HSE06 run on Sr4Fe3RuO12 (space group P4/mmm) finished: maximum absolute site-projected moment within Fe spheres = 3.93 μB, maximum absolute site-projected moment within Ru spheres = 1.50 μB
HSE06 run on Bi3CoO6 (space group Cmc21) finished: maximum absolute site-projected moment within Co spheres = 2.82 μB, maximum absolute site-projected moment within O spheres = 0.26 μB
HSE06 run on Sr8Cu8O17 (space group C2/m) finished: maximum absolute site-projected moment within Cu spheres = 0.72 μB, maximum absolute site-projected moment within O spheres = 0.35 μB
HSE06 run on Sr3RuN3 (space group Cmcm) finished: maximum absolute site-projected moment within Ru spheres = 0.43 μB, maximum absolute site-projected moment within N spheres = 0.13 μB